When tetragonal actinium aluminum silicide AcAl$_2$Si$_2$ (P4/nmm, no. 129) is calculated with r2SCAN meta-GGA, the shear modulus G is 19 GPa and the Young's modulus of elasticity is 52 GPa.
We ran r²SCAN+rVV10 on orthorhombic cesium chromium chloride CsCrCl$_3$ (Pbcn, no. 60) and found that its largest local moment is 3.38 Bohr magnetons, its saturation magnetic polarisation J$_s$ is 0.00 T and its min(E$_{non}$-FM) − E$_{FM}$ is -54 meV per magnetic atom. In the lab, CsCrCl3 (phase not stated) shows an ordered moment of 3.2 μB (for Cr, neutron diffraction).
We ran HSEsol on Cs2AgSbCl6 double perovskite (Fm-3m) and found that its theoretical direct gap E$_g$^dir is 3.18 eV, its theoretical energy gap including spin-orbit interaction is 2.01 eV, its ρ$_{calc}$ is 3.96 g cm⁻³ and its decomposition energy ΔE$_d$ (compound minus competing phases) is -5 meV per atom.
We ran r²SCAN+rVV10 on CdSnSBr2 (Cmcm) and found that its cell volume per atom is 27.1 A^3/atom.